DFT results

According to PBEsol, Mg2Rh (I4/mmm) has a formation energy of -0.37 eV per atom.